First-principles data

compound	space group	system	functional	result
lone strontium atom on a free-standing one-layer GaSe membrane with one missing Se atom in the top face	-	landing site when arriving from above	r²SCAN+rVV10	q_Bader(Sr) 1.51 e; m_Hirshfeld(Sr) 0.00 μ_B; total spin moment M_tot 0.0 μ_B; shortest strontium–selenium distance 2.85 Å; shortest strontium–gallium distance 3.05 Å
tetragonal SrTiO3	I4/mcm, #140	Ir at the Ti position (Ir_Ti), charge -1, atom: Sr with 12 O at 2.67 to 2.86 Å and 1 Ir at 3.38 Å, 3.4 Å from the defect	r2SCAN	ground-state Bader charge of Sr 1.62 e; change in Sr Bader charge relative to the perfect crystal -0.01 e